CsRbLi2Mg2O4 (#8) / DFT (PBEsol) / average volume per atom 14.4 A^3/atom
Cd3Zn2STe4 (#8), under biaxial strain of -1.2% in the (010) plane / DFT (r2SCAN) (remark: without LO-TO splitting) / highest-frequency Γ mode without LO–TO splitting 290 cm-1
Rb2LiRhBr6 (#164) / DD-r2SCANH / computed minimum vertical band gap 4.325 eV
BaI2 (P-62m) / DFT (r2SCAN) / a 9.223 Å / unit-cell parameter c 5.220 Å / D_calc 5.067 g/cm³ / mean NN distance 3.577 Å [expt.: a = 9.147, c = 5.173 Å (anti-Fe2P type, powder, high-pressure form); BaI2 (C23, Pnma): density 5.15 g/cm³]
ZnCd4S2Se3 (#160) / DFT (r2SCAN) / average volume per atom 26.2 A^3/atom
CaInGeH (#156) / DFT (r2SCAN) / me* 0.28 m0
RbScSbH (#156) / SevenNet-0+D3(BJ) (machine-learned potential) (remark: without LO-TO splitting) / highest-frequency Γ mode without LO–TO splitting 1130 cm-1
Ag2La3In (#123), with the lattice vectors of Mg2La3In / hybrid DFT (HSE06) (remark: doubtful: the average over energy may be far from the value at the Fermi level itself, and can even change the other way) / DOS within ~0.2 eV of EF 0.897 states/eV per atom